Crystal; Symmetry; Case; Functional; Result
trigonal ordered AuIn0.5Al0.5O2; P-3m1; -; HSE06 hybrid DFT; computed least direct gap 3.01 eV
tetragonal V-Cr compound V3Cr2; I4/mmm; -; r2SCAN meta-GGA; net moment 0.18 μB per atom
LaFeTeO6; P-31c; neutral O vacancy; r2SCAN+U; change of the net moment by a vacancy 0.00 μB
triclinic scandium vanadium oxide Sc2V3O8; P-1; -; r2SCAN+U; energy of formation -3.06 eV per atom
rhombohedral zirconium gallium carbide Zr5Ga2C3; R-3m; F interstitial; r2SCAN meta-GGA; "binding energy of one added F atom 4.06 eV; volume that one added F atom takes up 3.7 Å³; change of the cell's net moment with one F atom added 0.00 μB"
ZrCuSiAs-type LaZnAsO; -; -; HSE06 hybrid DFT; net moment 0.00 μB per atom
orthorhombic Tb-Fe-Ga compound TbFe6Ga6; Immm; -; r2SCAN meta-GGA; energy of formation -0.28 eV per atom
YMgCo2Ni2; Imm2; -; r2SCAN meta-GGA; energy of formation -0.19 eV per atom
orthorhombic Mn1 O7 Sb1 Y2; Imma; -; HSE06 hybrid DFT; computed band gap 2.07 eV
orthorhombic Ga1 N1 O2 Zn2; Cmc2_1; -; HSE06 hybrid DFT; energy of formation -1.21 eV per atom
tetragonal silver mercury tin telluride Ag2HgSnTe4; I-42m; -; HSE06, intrinsic part, bands filled at 300 K; "spin Hall conductivity in HSE06 -3 ħ/e S/cm; spin Hall conductivity in HSE06 with the spin along its own flow 2 ħ/e S/cm"
tetragonal Mn-Co-Ru compound MnCoRu14; P4/mmm; -; r2SCAN meta-GGA; bulk modulus 290 GPa
monoclinic copper zinc indium sulfide Cu2ZnIn2S5; Cm; -; r2SCAN meta-GGA; energy of formation -0.70 eV per atom
Sc4GeS2; Cmcm; -; r2SCAN+rVV10; bulk modulus 97 GPa
hexagonal O1 Si2 Ti6; P-62m; -; r2SCAN meta-GGA; computed band gap 0.00 eV
tetragonal lanthanum vanadate; I4_1/amd; -; r2SCAN meta-GGA; energy of formation -3.29 eV per atom